HISS gives triclinic Ag2 Al1 Ga1 Se6 Zn2 [P1, no. 1] (uniaxial strain ε = -4.5% along [010]) a computed electronic band gap of 1.72 eV.

EAM (force field) predicts that Fe2Co2Cu5Au3 [Cm] (-1.5% biaxial strain in the (001) plane) has a strain energy of 1.206 meV/atom and a ⟨σ_∥⟩ (tension positive) of -1.075 GPa.

mBEEF predicts that FeCo5 [Cmmm] has a density of states N(E) averaged over approximately E_F ± 0.2 eV of 0.556 states/eV per atom, a spin polarization around the Fermi energy of -52.56 % and a largest local spin magnetic moment μ_spin of 2.913 Bohr magnetons.

GGA-PBEsol predicts that La2SbSe [Fd-3m] has a density of 6.535 g/cm3, an average nearest-neighbour interatomic distance of 3.096 Å and a cell parameter a of 12.48 Å.